Computed values

1. HfTaSi (P4/nmm): PBEsol formation enthalpy -0.70 eV atom⁻¹
2. ordered Hf₀.₂₅Zr₀.₅Ti₀.₂₅O₂ (C222): SevenNet-l3i5 (machine-learned potential) cell volume per atom 13.9 Å³/atom
3. Co₃Cu₂Al₂(112̄0) slab (R3m), d_slab = 5.2 Å: MACE-MPA-0 (machine-learned potential) surface energy σ 1.52 J m⁻²
4. Sr₂CaZn₉(100) slab (C2/m), d_slab = 13.5 Å: r2SCAN surface energy σ 0.67 J m⁻²
5. L12 Ni3Ge (Pm-3m), Ga substituting for Ge, 1 in 8: PBEsol density of states within about 0.4 eV of the Fermi energy 0.761 states/eV per atom
6. CrPt₆Ga (P4/mmm): r2SCAN unit-cell parameter a 3.909 Å, cell length c 7.794 Å
7. HfSiO4 (I41/amd), Br substituting for O, 1 in 24: GW (G₀W₀@r2SCAN) calculated E_gap (HOMO-LUMO) 2.914 eV
8. V (Im-3m), Ni substituting for V, 1 in 32: BEEF-vdW density of states within about 0.4 eV of the Fermi energy 1.571 states/eV per atom
9. Cr₃Al (Pm3̄n), Sn_Al defect, on 1 of 8 sublattice sites: HSE06 (remark: doubtful: it includes the strain energy of another functional's geometry) substitutional energy 1.53 eV
10. TaWS4 (Pmmn), Nb substituting for Ta, 1 in 4: PBEsol+DMFT largest screened d-shell local moment in the paramagnetic phase 0.154 μB, largest instantaneous d-shell magnetic moment 1.685 μB
11. Sc2Te3 (R-3c), (0001) surface, 9.9 Å film: PBEsol surface energy σ 0.05 J m⁻²
12. SnSb₂Te₄ (R3̄m), Ga_Sb defect, on 1 of 8 sublattice sites: r2SCANh (remark: doubtful) calculated largest Eg near the Fermi energy 0.295 eV
13. BaSrGe₃(001) slab (Cmcm), d_slab = 6.3 Å: PET-OMAD-S (machine-learned potential) surface energy σ 0.57 J m⁻²
14. ordered Cs₀.₅K₁.₅In₃ (I4mm): PET-OMat-S (machine-learned potential) formation enthalpy -0.13 eV atom⁻¹
15. Mg₁₄MnGa (P6̄m2): r2SCAN+rVV10 density of states within about 0.4 eV of the Fermi energy 0.386 states/eV per atom, spin polarization P close to the Fermi level -17.86 %, maximum site-projected spin moment 4.377 μB
16. TiTa₂Ru₄Al, thin film exposing the (110) face, thickness ~9 Å, Ir replacing the outermost Al atoms: r2SCAN density of states within about 0.2 eV of the Fermi energy 0.681 states/eV per atom
17. KNaLi4Ag2I8 (Cm): HSE06 harmonic average of the effective mass of holes over crystal directions 1.521 m₀, polycrystalline shear modulus in the Voigt-Reuss-Hill approximation 3.29 GPa, Hill-averaged Young's modulus 9.19 GPa, highest Gamma-point phonon wavenumber of the calculated cell 302.2 cm^-1, energy of mixing ΔE_mix (reference states: NaLi₂AgI₄ and KLi₂AgI₄, both in space group Aem2) 3.179 meV per atom, νH 0.396
18. PbMn₂Cl₆(112̄0) slab (P3̄1m), d_slab = 12.9 Å: PBEsol+DMFT calculated Eg 4.09 eV
19. TiRuSi(100) slab (Pnma), d_slab = 12.1 Å: HISS work function φ 4.63 eV
20. In4Ga4SeTe7 (Pm), Al substituting for Ga (site 2 of 4), 1 in 8: rVV10 calculated E_gap (HOMO-LUMO) 0.000 eV
21. Y₇Sc₇Te₂Se₁₂ (P1), close dopant pair: r2SCAN minimum distance between the two tellurium atoms 3.694 Å
22. KRhSeS (C2/m): HSE06 mean interatomic distance between selenium and its 3 nearest neighbouring atoms 2.498 Å, mean interatomic distance between sulfur and its 3 nearest neighbouring atoms 2.421 Å
23. MgTaIrZn(110) slab (F4̄3m), d_slab = 4.4 Å: LDA (remark: doubtful) work function φ 4.22 eV
24. W₂Ir₅Pt (Amm2), V_W× defect (site 1 of 2), relative to the pure elements, supercell of 32 atoms: r2SCAN defect formation enthalpy ΔHf 1.65 eV